Simulation summary

Compound	Space group	Method	Remark	Energy relative to the composition-weighted average of AuCu3 and PtCu3 in their Pm-3m forms [meV per atom]
AuCu6Pt	Fm-3m	revPBE	doubtful: it includes the strain energy of another functional's geometry	-11.77